DFT results

rev-vdW-DF2 with HSE06 band edges predicts that a chlorine atom occupying a selenium lattice site in 2H-tungsten(IV) selenide (chemical potentials referenced to the elemental phases) (remark: not checked against measurements) has a formation energy with Fermi level in mid gap of 0.63 eV and a most stable charge with Fermi level in mid gap of 1 e.
r²SCAN with HSE06 band edges predicts that the nitrogen interstitial in zinc-blende carborundum (chemical potentials referenced to the elemental phases) (remark: a lower state may be missing; not checked against measurements) has a formation energy with Fermi level in mid gap of 4.17 eV and a most stable charge with Fermi level in mid gap of 1 e.
rev-vdW-DF2 with HSE06 band edges predicts that a gadolinium atom occupying a gallium lattice site in α-gallia in R-3c (chemical potentials referenced to the elemental phases) (remark: the guest's 4f shell is frozen; not checked against measurements) has a formation energy with Fermi level in mid gap of -2.30 eV and a most stable charge with Fermi level in mid gap of 0.00 e.
rev-vdW-DF2 with HSE06 band edges predicts that the platinum interstitial in anatase (titanium(IV) oxide) (chemical potentials referenced to the elemental phases) (remark: a lower state may be missing; not checked against measurements) has a formation energy with Fermi level in mid gap of 1.18 eV and a most stable charge with Fermi level in mid gap of 2 e.
HSE gives a carbon atom occupying a nitrogen lattice site in cubic boron nitride (chemical potentials referenced to the elemental phases) (remark: not checked against measurements) a formation energy with Fermi level in mid gap of 3.06 eV, a most stable charge with Fermi level in mid gap of -1 e, a formation energy with Fermi level at valence band top (charge 0) of 4.89 eV and a formation energy with Fermi level at valence band top (charge -1) of 5.95 eV.
rev-vdW-DF2 with HSE06 band edges gives Gd on Ge's site in diamond-cubic Ge in Fd-3m (with the pure elements as reservoirs) (remark: an unsure finite-size correction; the guest's 4f shell is frozen; not checked against measurements) a formation energy with Fermi level in mid gap of 0.88 eV and a most stable charge with Fermi level in mid gap of -1 e.
HSE gives a bromine atom occupying a sulfur lattice site in 2H-molybdenum(IV) sulfide (chemical potentials referenced to the elemental phases) (remark: not checked against measurements) a formation energy with Fermi level in mid gap of 1.63 eV, a most stable charge with Fermi level in mid gap of 1 e, a formation energy with Fermi level at valence band top (charge +1) of 0.91 eV, a formation energy with Fermi level at valence band top (charge 0) of 1.78 eV and a formation energy with Fermi level at valence band top (charge -1) of 3.19 eV.
r²SCAN with HSE06 band edges gives the tungsten interstitial in orthorhombic hafnium zirconate in Cmmm (chemical potentials referenced to the elemental phases) (remark: a lower state may be missing; an unsure finite-size correction; not checked against measurements) a formation energy with Fermi level in mid gap of 2.57 eV and a most stable charge with Fermi level in mid gap of 4 e.
rev-vdW-DF2 with HSE06 band edges gives an antimony atom occupying a niobium lattice site in B-niobia (chemical potentials referenced to the elemental phases) (remark: not checked against measurements) a formation energy with Fermi level in mid gap of 5.14 eV and a most stable charge with Fermi level in mid gap of 0.00 e.
r²SCAN with HSE06 band edges gives a nickel atom occupying a zirconium lattice site in ferroelectric orthorhombic zirconium oxide (optimal growth conditions for doping, Ni at -1.31 eV and Zr at -8.99 eV on a chemical-potential scale where the pure elements are 0) (remark: not checked against measurements) a formation energy with Fermi level in mid gap of 0.62 eV.
rev-vdW-DF2 with HSE06 band edges gives a bromine atom occupying a nitrogen lattice site in orthorhombic tritantalum pentanitride (occupying 8f with 3 Ta neighbours averaging 2.01 Å, pure elements as chemical-potential references) (remark: not converged with the cell's size; not checked against measurements) a formation energy with Fermi level in mid gap of 1.25 eV and a most stable charge with Fermi level in mid gap of 2 e.
r²SCAN with HSE06 band edges gives the aluminum interstitial in rhombohedral IGZO in R3m (chemical potentials referenced to the elemental phases) (remark: a lower state may be missing; the guest may have taken a host atom's site; an unsure finite-size correction; not checked against measurements) a formation energy with Fermi level in mid gap of -4.38 eV and a most stable charge with Fermi level in mid gap of 3 e.
r²SCAN+rVV10 with HSE06 band edges predicts that Hf on Zn's site in ZnTe in F-43m (with the pure elements as reservoirs) (remark: not checked against measurements) has a formation energy with Fermi level in mid gap of 1.48 eV and a most stable charge with Fermi level in mid gap of 1 e.
rev-vdW-DF2 with HSE06 band edges predicts that a boron atom occupying an oxygen lattice site in romarchite (tin(II) oxide) (chemical potentials referenced to the elemental phases) (remark: an unsure finite-size correction; not checked against measurements) has a formation energy with Fermi level in mid gap of 6.37 eV and a most stable charge with Fermi level in mid gap of 2 e.
HSE gives a rhodium atom occupying a silicon lattice site in zinc-blende GeSi (chemical potentials referenced to the elemental phases) (remark: a hybrid suits this metal reservoir poorly; not checked against measurements) a formation energy with Fermi level in mid gap of 0.74 eV, a most stable charge with Fermi level in mid gap of 0.00 e, a formation energy with Fermi level at valence band top (charge +1) of 0.36 eV, a formation energy with Fermi level at valence band top (charge 0) of 0.74 eV and a formation energy with Fermi level at valence band top (charge -1) of 1.53 eV.
r²SCAN with HSE06 band edges gives the silver interstitial in monoclinic hafnium dioxide (chemical potentials referenced to the elemental phases) (remark: a lower state may be missing; not checked against measurements) a formation energy with Fermi level in mid gap of 4.48 eV and a most stable charge with Fermi level in mid gap of 1 e.